Simulation summary

crystal  case  theory  remark  result
amorphous In-Ga-O with In:Ga = 1:2  Ga atom (bonded to 4 O at 1.84 to 1.90 Å), pristine structure from quench run 6  LAK on r2SCAN geometries  such values missed their lab check; a learned potential made the glass  nuclear quadrupole coupling constant C_Q of ⁷¹Ga 12.8 MHz
amorphous Ga-Zn oxide (Ga:Zn = 1:1)  Ga atom (bonded to 5 O; to 4 O without the defect; 3.38 Å from the defect) at an O vacancy with one H 2.2 Å away (charge -1; as H on metal; the missing O was bonded to 1 Ga and 3 Zn; the metals nearest to the vacant site are Zn at 1.5 Å, Zn at 1.9 Å, Zn at 2.1 Å, Ga at 2.3 Å and Ga at 3.4 Å)  LAK on r2SCAN geometries  such values missed their lab check; a learned potential made the glass; the structure isn't a minimum in HSE06; metals trap two of the electrons  nuclear quadrupole coupling constant C_Q of ⁷¹Ga -16.4 MHz
amorphous Ga-Zn-O with Ga:Zn = 2:1  Ga atom (bonded to 4 O at 1.84 to 1.87 Å), pristine structure from quench run 5  LAK on r2SCAN geometries  such values missed their lab check; a learned potential made the glass  nuclear quadrupole coupling constant C_Q of ⁷¹Ga 10.7 MHz
amorphous oxide with a metal composition of In:Ga:Zn = 1:4:1  Ga atom (bonded to 5 O at 1.87 to 2.05 Å), pristine structure from quench run 5  LAK on r2SCAN geometries  such values missed their lab check; a learned potential made the glass; the sign means little, as η is near 1  nuclear quadrupole coupling constant C_Q of ⁷¹Ga -5.3 MHz
amorphous Ga₂O₃  Ga atom (neighbours O at 1.84, 1.86 and 1.87 Å; H at 1.52 Å; nearest metal Ga at 3.18 Å; 1.52 Å from the defect) at an O vacancy holding two H (charge 0; as two H on metals; the missing O was bonded to 3 Ga; nearest metals Ga at 1.9 Å, Ga at 2.2 Å, Ga at 2.6 Å, Ga at 2.7 Å and Ga at 2.9 Å)  r²SCAN  such values missed their lab check; a learned potential made the glass  nuclear quadrupole coupling constant C_Q of ⁷¹Ga -22.4 MHz; ηQ 0.08
amorphous Ga-Zn-O with Ga:Zn = 5:1  Ga atom (neighbours O at 1.83, 1.87, 1.97, 1.99 and 2.03 Å; nearest metal Ga at 2.92 Å; 2.38 Å from the defect) at interstitial H (charge +1; as a hydroxyl; nearest metals Ga at 2.3 Å, Ga at 2.4 Å, Ga at 2.5 Å, Ga at 2.6 Å and Ga at 3.4 Å)  HSE06 on r2SCAN geometries  such values missed their lab check; a learned potential made the glass; includes a lasting rearrangement of the glass  nuclear quadrupole coupling constant C_Q of ⁷¹Ga -20.1 MHz; ηQ 0.73
amorphous oxide with a metal composition of In:Ga:Zn = 2:3:1  Ga atom (bonded to 4 O; to 5 O without the defect; 2.37 Å from the defect) at an O vacancy holding one H (charge +1; as H on metal; the missing O was bonded to 2 In and 2 Ga; nearest metals Ga at 1.9 Å, Ga at 2.4 Å, In at 2.4 Å, In at 2.8 Å and In at 3.4 Å)  LAK on r2SCAN geometries  such values missed their lab check; a learned potential made the glass  nuclear quadrupole coupling constant C_Q of ⁷¹Ga 15.1 MHz
amorphous oxide with a metal composition of In:Ga:Zn = 3:2:1  Ga atom (bonded to 4 O; 3.13 Å from the defect) at an O vacancy holding one H (charge -1; as H on metal; the missing O was bonded to 1 In, 1 Ga and 1 Zn; nearest metals In at 1.7 Å, Ga at 1.8 Å, Ga at 2.7 Å, Ga at 3.1 Å and In at 3.7 Å)  HSE06 on r2SCAN geometries  such values missed their lab check; a learned potential made the glass; metals trap two of the electrons, and in HSE06 such forms are almost never as stable as charge +1; includes a lasting rearrangement of the glass  nuclear quadrupole coupling constant C_Q of ⁷¹Ga 19.4 MHz
amorphous Ga-Zn oxide (Ga:Zn = 1:2)  Ga atom (bonded to 4 O; 3.84 Å from the defect) at an O vacancy (charge +2; the missing O was bonded to 1 Ga and 3 Zn; nearest metals Zn at 2.3 Å, Zn at 2.8 Å, Zn at 3.3 Å, Zn at 3.3 Å and Zn at 3.6 Å)  HSE06 on r2SCAN geometries  such values missed their lab check; a learned potential made the glass; includes a lasting rearrangement of the glass  nuclear quadrupole coupling constant C_Q of ⁷¹Ga 12.9 MHz
amorphous In-Ga-O with In:Ga = 1:1  Ga atom (bonded to 4 O; 2.62 Å from the defect) at an O vacancy with one H 2.5 Å away (charge -1; as H on metal; the missing O was bonded to 3 In; the metals nearest to the vacant site are In at 1.6 Å, In at 1.9 Å, In at 2.2 Å, Ga at 3.2 Å and In at 3.5 Å)  r²SCAN  such values missed their lab check; a learned potential made the glass; metals trap two of the electrons, and in HSE06 such forms are almost never as stable as charge +1  nuclear quadrupole coupling constant C_Q of ⁷¹Ga 19.7 MHz; ηQ 0.81
amorphous In-Ga-O with In:Ga = 2:1  Ga atom (bonded to 5 O at 1.89 to 2.10 Å), pristine structure from quench run 3  r2SCAN with semicore states  such values missed their lab check; a learned potential made the glass  nuclear quadrupole coupling constant C_Q of ⁷¹Ga 26.7 MHz
amorphous In-Ga-Zn oxide (In:Ga:Zn = 1:2:1)  Ga atom (neighbours O at 1.79, 1.84 and 1.91 Å; H at 1.61 Å; nearest metal Ga at 2.82 Å; 1.61 Å from the defect) at an O vacancy holding one H (charge +1; as H on metal; the missing O was bonded to 1 In and 2 Ga; nearest metals Ga at 1.9 Å, In at 2.1 Å, Ga at 2.4 Å, Zn at 2.8 Å and In at 3.6 Å)  r²SCAN  such values missed their lab check; a learned potential made the glass  nuclear quadrupole coupling constant C_Q of ⁷¹Ga 19.9 MHz; ηQ 0.79
amorphous In-Ga oxide (In:Ga = 1:5)  Ga atom (bonded to 3 O and 1 H; to 4 O without the defect; 1.71 Å from the defect) at an O vacancy holding two H (charge +2; as one H on metal and a hydroxyl; the missing O was bonded to 3 Ga; nearest metals Ga at 1.9 Å, Ga at 1.9 Å, Ga at 3.1 Å, Ga at 3.8 Å and Ga at 3.9 Å)  HSE06 on r2SCAN geometries  such values missed their lab check; a learned potential made the glass  nuclear quadrupole coupling constant C_Q of ⁷¹Ga -22.1 MHz